{"compound": "BN (boron nitride)", "space_group": "No. 216", "system": "lattice B atom given an initial recoil energy, 74 eV PKA bonded to 4 N, 184-atom supercell, 0 K, recoil along [0.34 0.92 -1], 49° from the direction to a bonded neighbor, impact parameter 0.6 Å relative to the B atom 2.5 Å ahead, single trajectory", "method": "r²SCAN molecular dynamics", "number of boron vacancies remaining": 1, "number of nitrogen vacancies remaining": 0.00, "total number of atoms left in interstitial, off-lattice or antisite positions": 1, "number of atoms relocated to another lattice site of their own species": 0.00, "final PKA displacement [angstrom]": 3.0}